* GaAs0.5625P0.4375/In0.25Ga0.75P on GaAs(001): HSE06 with spin–orbit coupling CBO (In0.25Ga0.75P relative to GaAs0.5625P0.4375) 0.002 eV, VBO (GaAs0.5625P0.4375 relative to In0.25Ga0.75P) 0.245 eV, theoretical bandgap of GaAs0.5625P0.4375 1.672 eV, theoretical bandgap of In0.25Ga0.75P 1.919 eV
* Cu2SnTe3(010)/zirconium silicate (100) junction: r²SCAN+rVV10 (remark: this method failed a lab check: work of separation) W_sep 0.51 J m⁻²
* Cr(110) on Nb2O5(110) (B-type pentoxide structure): r²SCAN+rVV10 (remark: this method failed a lab check: a work of adhesion's change between two substrates) W_sep 2.20 J m⁻², work of adhesion Wad (at most 2γ_metal) 2.20 J m⁻², contact angle (CA) 107 °
* hexagonal lanthanum(0001) on top of Cu2SiS3(010): r²SCAN+rVV10 with HSE06 band edges (remark: this method failed a lab check: a barrier's change between two metals on one substrate) electron Schottky barrier 0.95 eV, hole Schottky barrier 1.56 eV
* Si(110)/NiSi2(110) heterointerface with Sn atoms occupying Si sites, impurity sheet density 1.59×10¹⁴ cm⁻²: r2SCAN (remark: an idealized interface; this method failed its lab check) energy on the substitutional site in the interior of Si relative to the main interface site 0.17 eV, energy change on moving the impurity from the main interface site to a lattice site in the fifth silicon atomic layer 0.16 eV, dopant energy on the Si lattice site in the third Si atomic layer from the interface, relative to the primary interface site 0.15 eV, energy at the substitutional site in the second Si atomic layer relative to the main interface site 0.13 eV, energy change on moving the impurity from the main interface site to a substitutional site in the first silicon atomic layer 0.00 eV, relative energy when substituting for Si in the first NiSi2 atomic layer (main interface site = 0) 0.10 eV
* yttrium fluoride (010)/indium arsenide (110) junction: r²SCAN+rVV10 W_sep 0.37 J m⁻², shortest interatomic distance across the interface 2.52 angstrom, interface dipole (ID) -0.07 eV
* nickel(II) sulfide (02-21) on top of potassium hexachlorostannate (110): r²SCAN+rVV10 with HSE06 band edges (remark: this method failed a lab check: a barrier's change between two metals on one substrate) electron Schottky barrier 0.35 eV, hole Schottky barrier 3.34 eV
* crystalline Ni3Ir on amorphous ZrO2 with 7 O/nm² between them: r2SCAN (remark: a learned potential made the glass; this method failed its lab check) EWF 5.603 eV